formula  symmetry  method  result
orthorhombic Al1 Au2  Pnma, no. 62  r2SCAN  states at the Fermi level per eV per atom of its element (Au 5d) 0.060; states at the Fermi level per eV per atom of its element (Al 3p) 0.22
tetragonal Mn4 Pd1 Ti5  P4/mmm, no. 123  r2SCAN  states at the Fermi level per eV per atom of its element (Ti 3d) 0.37; states at the Fermi level per eV per atom of its element (Mn 3d) 0.47; states at the Fermi level per eV per atom of its element (Pd 4d) 0.11
monoclinic Co3 Rh3 W2  Pm, no. 6  r2SCAN  states at the Fermi level per eV per atom of its element (W 5d) 0.40; states at the Fermi level per eV per atom of its element (Co 3d) 0.58; states at the Fermi level per eV per atom of its element (Rh 4d) 0.43
orthorhombic Ge1 Ti2 Zr1  Cmcm, no. 63  r2SCAN  states at the Fermi level per eV per atom of its element (Zr 4d) 0.70; states at the Fermi level per eV per atom of its element (Ti 3d) 1.30; states at the Fermi level per eV per atom of its element (Ge 4s) 0.013; states at the Fermi level per eV per atom of its element (Ge 4p) 0.11
tetragonal B1 Bi2 Ti4  I4/m, no. 87  r2SCAN  states at the Fermi level per eV per atom of its element (Ti 3d) 0.79; states at the Fermi level per eV per atom of its element (B 2p) 0.029; states at the Fermi level per eV per atom of its element (Bi 6s) 0.009; states at the Fermi level per eV per atom of its element (Bi 6p) 0.19
orthorhombic La5 Mg1 Zn6  Immm, no. 71  r2SCAN  states at the Fermi level per eV per atom of its element (La 5d) 1.22; states at the Fermi level per eV per atom of its element (La 4f) 0.11; states at the Fermi level per eV per atom of its element (Zn 3d) 0.014
tetragonal Pt2 Sc2 Zn1  P4/mbm, no. 127  r2SCAN  states at the Fermi level per eV per atom of its element (Sc 3d) 0.96; states at the Fermi level per eV per atom of its element (Pt 5d) 0.16; states at the Fermi level per eV per atom of its element (Zn 3d) 0.007
orthorhombic Ba3 Ga2 Pb2  Immm, no. 71  r2SCAN  states at the Fermi level per eV per atom of its element (Ba 5d) 0.43; states at the Fermi level per eV per atom of its element (Ga 4s) 0.041; states at the Fermi level per eV per atom of its element (Ga 4p) 0.22; states at the Fermi level per eV per atom of its element (Pb 6s) 0.008; states at the Fermi level per eV per atom of its element (Pb 6p) 0.16
hexagonal Fe3 Rh1 Y2  P63/mmc, no. 194  r2SCAN  states at the Fermi level per eV per atom of its element (Y 4d) 0.45; states at the Fermi level per eV per atom of its element (Fe 3d) 0.62; states at the Fermi level per eV per atom of its element (Rh 4d) 0.26
orthorhombic ordered LaGe0.5Si0.5  Pmc21, no. 26  r2SCAN  states at the Fermi level per eV per atom of its element (La 5d) 0.98; states at the Fermi level per eV per atom of its element (La 4f) 0.083; states at the Fermi level per eV per atom of its element (Ge 4s) 0.034; states at the Fermi level per eV per atom of its element (Ge 4p) 0.23; states at the Fermi level per eV per atom of its element (Si 3p) 0.23
cubic Mn4 Mo1 Ta1  F-43m, no. 216  r2SCAN  states at the Fermi level per eV per atom of its element (Ta 5d) 1.29; states at the Fermi level per eV per atom of its element (Mo 4d) 0.74; states at the Fermi level per eV per atom of its element (Mn 3d) 0.88
RbNa2Ge17  Fd-3m  r2SCAN  states at the Fermi level per eV per atom of its element (Ge 4s) 0.11; states at the Fermi level per eV per atom of its element (Ge 4p) 0.23
orthorhombic Ga8 Ni3 Sr3  Immm, no. 71  r2SCAN  states at the Fermi level per eV per atom of its element (Sr 4d) 0.23; states at the Fermi level per eV per atom of its element (Ni 3d) 0.34; states at the Fermi level per eV per atom of its element (Ga 4s) 0.025; states at the Fermi level per eV per atom of its element (Ga 4p) 0.23
Y3RhPd2Sn3  P-62m  r2SCAN  states at the Fermi level per eV per atom of its element (Y 4d) 0.52; states at the Fermi level per eV per atom of its element (Rh 4d) 0.22; states at the Fermi level per eV per atom of its element (Pd 4d) 0.11; states at the Fermi level per eV per atom of its element (Sn 5s) 0.013; states at the Fermi level per eV per atom of its element (Sn 5p) 0.29
tetragonal Ba1 In3 Zn1  I4mm, no. 107  r2SCAN  states at the Fermi level per eV per atom of its element (Ba 5d) 0.40; states at the Fermi level per eV per atom of its element (Zn 3d) 0.009; states at the Fermi level per eV per atom of its element (In 5s) 0.058; states at the Fermi level per eV per atom of its element (In 5p) 0.37
orthorhombic C3 Sc2 W1  Pbam, no. 55  r2SCAN  states at the Fermi level per eV per atom of its element (Sc 3d) 0.46; states at the Fermi level per eV per atom of its element (W 5d) 0.65; states at the Fermi level per eV per atom of its element (C 2p) 0.13